First-principles data

crystal  system  method  remark  result
Si(100)(2×1)-H (one H atop each dimer atom) with 0.8 Br per nm² substituted for H  reaction H(surface) + 1/2 Br2(g) → Br(surface) + 1/2 H2(g), 1.18 nm² supercell  r²SCAN+rVV10  this method missed its lab check on metals  mean ΔE_rxn from zero up to this coverage -1.44 eV
amorphous SiBCN with 8 at.% H (Si28B24N54C8H10 model)  reaction Si-C + H2O → Si-OH + H-C of one molecule with one Si-C bond, at one 2.01 Å bond picked as typical, with the attacked Si bonded to 2 N and 2 C, and the leaving C to 4 Si at angles of 91°, 115° and 117° to the bond, in the product  r²SCAN+rVV10  the glass is a bond-switching model; other bonds change too  Bader charge on Si at the site of attack 3.01 e; net atomic charge of the leaving C from Bader analysis -1.96 e; QTAIM charge of the molecule's O atom -1.59 e; AIM charge on the hydrogen atom being transferred 0.03 e